{"compound": "LaBiV2O8", "space_group": "#119", "method": "DFT-r2SCAN", "hole mass (harmonic mean over directions) [m_e]": 1.579}
{"compound": "Mg2CdZn5O8", "space_group": "#8", "system": "under biaxial strain of +1% in the (001) plane", "method": "DFT-PBEsol", "volume [Å³ per atom]": 12.5}
{"compound": "Ba2SrTi3O9", "space_group": "Amm2", "method": "DFT-r2SCAN", "electron effective mass [electron masses]": 0.73}
{"compound": "2H-gallium antimonide", "system": "uniaxial strain ∥ [11-20]: -1.5%", "method": "DFT-PBEsol", "mean transverse strain [%]": 0.383}